Computed values

Within HSE06+D3(BJ), C17H10N5O8Te4 (P-1) (remark: doubtful: the cell isn't fully relaxed) is found to have a formation energy of 0.0 eV per atom.